Calculated properties

We ran rev-vdW-DF2//r2SCAN+rVV10 on a neutral Al atom on In's site in clean InAs(001) β2(2×4) (surface cell area 2.96 nm²) (remark: r2SCAN+rVV10 missed its lab check) and found that its segregation energy from the sixth atomic layer to the second atomic layer (a fourfold site) (negative if favourable) is 0.25 eV, its segregation energy from the sixth atomic layer to the second atomic layer (a threefold site) (negative if favourable) is 0.41 eV and its segregation energy from the sixth atomic layer to the fourth atomic layer (negative if favourable) is -0.02 eV. We ran HSE06-D3(BJ)//r2SCAN+rVV10 on a neutral Te atom on As's site in GaAs (111)A (clean, 2x2 reconstruction) (surface cell area 1.66 nm²) (remark: r2SCAN+rVV10 missed its lab check; may include the trapping of the dopant's carrier) and found that its segregation energy from the sixth atomic layer to the second atomic layer (a fourfold site) (negative if favourable) is -0.29 eV, its segregation energy from the sixth atomic layer to the second atomic layer (a threefold site) (negative if favourable) is -0.47 eV and its segregation energy from the sixth atomic layer to the fourth atomic layer (negative if favourable) is -0.20 eV.